Formula, Symmetry, Case, Method, Remark, Result
GaVC2, P3m1, "(11-20) surface, 6.7 Å film", GGA-PBEsol, -, mean distance to the nearest neighbour 1.863 Å; distance between the film's outermost nuclei 6.459 Å; shortest distance between two atoms 1.365 Å
NiPd2Co(110) slab, Pmm2, 6.4 Å film, GGA-PBEsol, -, mean distance to the nearest neighbour 2.473 Å; distance between the film's outermost nuclei 4.390 Å; shortest distance between two atoms 2.428 Å
Ca3S2Se(11-20) slab, P-6m2, 6.0 Å film, r²SCAN, -, mean distance to the nearest neighbour 2.721 Å; distance between the film's outermost nuclei 4.348 Å; shortest distance between two atoms 2.634 Å
CdSn5O6, Pm, "sheet, 2 layers", PBE+D3(BJ), -, mean distance to the nearest neighbour 2.179 Å; height between the outermost atoms 7.079 Å; mean spacing of the layers 4.715 Å
γ-AlTi(110) slab, P4/mmm, 12.0 Å film, GGA-PBE, -, mean distance to the nearest neighbour 2.802 Å; distance between the film's outermost nuclei 9.960 Å; shortest distance between two atoms 2.791 Å
cubic CuSe2(001) slab, -, 9.0 Å film, DFT-LDA, -, mean distance to the nearest neighbour 2.389 Å; distance between the film's outermost nuclei 7.442 Å; shortest distance between two atoms 2.360 Å
ordered Zn0.75Cd0.25Cl2, R-3m, "sheet, 1 layer", r²SCAN+D3(BJ), -, mean distance to the nearest neighbour 2.483 Å; height between the outermost atoms 2.795 Å; lattice constant a 7.228 Å
ordered Cs0.5K0.5Br(11-20) slab, P-3m1, 9.4 Å film, GGA-PBEsol, -, mean distance to the nearest neighbour 3.225 Å; distance between the film's outermost nuclei 6.997 Å; shortest distance between two atoms 3.126 Å
Fe2BaS3(110) slab, Cmcm, 13.5 Å film, GGA-PBE, doubtful, mean distance to the nearest neighbour 2.327 Å; distance between the film's outermost nuclei 12.25 Å; shortest distance between two atoms 2.143 Å
As, Cmce, "sheet, 3 layers", PBE+D3(BJ), -, mean distance to the nearest neighbour 2.482 Å; height between the outermost atoms 13.24 Å; mean spacing of the layers 5.406 Å
zincblende HgSe(110) slab, -, 6.6 Å film, GGA-PBE, -, mean distance to the nearest neighbour 2.651 Å; distance between the film's outermost nuclei 4.742 Å; shortest distance between two atoms 2.632 Å
ordered LaGa0.5Al0.5O3(11-20) slab, R-3, 10.8 Å film, DFT-LDA, -, mean distance to the nearest neighbour 1.969 Å; distance between the film's outermost nuclei 10.08 Å; shortest distance between two atoms 1.803 Å
ordered Si0.5Ge0.5O2(100) slab, P2_1, 4.4 Å film, GGA-PBEsol, doubtful, mean distance to the nearest neighbour 1.652 Å
PdNiGe2, Pmn21, "(100) surface, 3.6 Å film", GGA-PBE, -, mean distance to the nearest neighbour 2.477 Å; distance between the film's outermost nuclei 2.706 Å; shortest distance between two atoms 2.477 Å
ordered W0.6Mo0.4(001) slab, C2/m, 14.9 Å film, r²SCAN, -, mean distance to the nearest neighbour 2.675 Å; distance between the film's outermost nuclei 13.64 Å; shortest distance between two atoms 2.586 Å
rocksalt NaI(110) slab, -, 11.3 Å film, GGA-PBEsol, -, mean distance to the nearest neighbour 3.128 Å; distance between the film's outermost nuclei 9.167 Å; shortest distance between two atoms 3.069 Å
ordered Hf0.5Zr0.5C(110) slab, P4/mmm, 9.4 Å film, GGA-PBE, -, mean distance to the nearest neighbour 2.287 Å; distance between the film's outermost nuclei 7.039 Å; shortest distance between two atoms 2.221 Å
MgAg2La, Fm-3m, "(110) surface, 10.1 Å film", GGA-PBEsol, -, mean distance to the nearest neighbour 2.901 Å; distance between the film's outermost nuclei 8.139 Å; shortest distance between two atoms 2.826 Å
FeSi-type RuSi, P213, "(001) surface, 4.7 Å film", GGA-PBE, -, mean distance to the nearest neighbour 2.393 Å; distance between the film's outermost nuclei 3.024 Å; shortest distance between two atoms 2.390 Å
pyrite PtP2(001) slab, -, 5.7 Å film, GGA-PBEsol, -, mean distance to the nearest neighbour 2.207 Å; distance between the film's outermost nuclei 3.918 Å; shortest distance between two atoms 2.150 Å
MoTa(100) slab, Cmmm, 6.4 Å film, GGA-PBEsol, -, mean distance to the nearest neighbour 2.627 Å; distance between the film's outermost nuclei 4.677 Å; shortest distance between two atoms 2.609 Å
ordered Zr0.5Ti0.5Se2, P2/m, "sheet, 1 layer", PBE+D3(BJ), -, mean distance to the nearest neighbour 2.593 Å; height between the outermost atoms 3.215 Å; lattice constant a 3.623 Å; lattice constant b 6.276 Å
B1 PbTe(110) slab, -, 9.3 Å film, GGA-PBE, -, mean distance to the nearest neighbour 3.079 Å; distance between the film's outermost nuclei 7.270 Å; shortest distance between two atoms 3.070 Å
hcp Cu(0001) slab, -, 8.3 Å film, GGA-PBEsol, -, mean distance to the nearest neighbour 2.513 Å; distance between the film's outermost nuclei 6.172 Å; shortest distance between two atoms 2.513 Å
ordered In0.5Ga0.5As0.5P0.5(010) slab, Pmc2_1, 14.3 Å film, GGA-PBE, -, mean distance to the nearest neighbour 2.477 Å; distance between the film's outermost nuclei 12.35 Å; shortest distance between two atoms 2.412 Å
C11b MoSi2(001) slab, -, 15.6 Å film, GGA-PBEsol, -, mean distance to the nearest neighbour 2.559 Å; distance between the film's outermost nuclei 14.15 Å; shortest distance between two atoms 2.503 Å
GeSSe, P3m1, "sheet, 2 layers", PBE+D3(BJ), -, mean distance to the nearest neighbour 2.478 Å; height between the outermost atoms 8.754 Å; mean spacing of the layers 5.846 Å
Al2In2N3As(010) slab, Cm, 5.3 Å film, GGA-PBEsol, -, mean distance to the nearest neighbour 1.989 Å; distance between the film's outermost nuclei 4.694 Å; shortest distance between two atoms 1.779 Å
HgZnTe2, R3m, "(11-20) surface, 4.4 Å film", GGA-PBEsol, -, mean distance to the nearest neighbour 2.615 Å; distance between the film's outermost nuclei 2.926 Å; shortest distance between two atoms 2.559 Å
CuAuPtRu(110) slab, Pmm2, 6.7 Å film, GGA-PBE, -, mean distance to the nearest neighbour 2.639 Å; distance between the film's outermost nuclei 4.777 Å; shortest distance between two atoms 2.583 Å
SnPb4S5(11-20) slab, R-3m, 8.4 Å film, GGA-PBE, -, mean distance to the nearest neighbour 2.724 Å; distance between the film's outermost nuclei 6.579 Å; shortest distance between two atoms 2.635 Å
Al4Sr(100) slab, I4/mmm, 8.8 Å film, GGA-PBEsol, -, mean distance to the nearest neighbour 2.794 Å; distance between the film's outermost nuclei 6.983 Å; shortest distance between two atoms 2.610 Å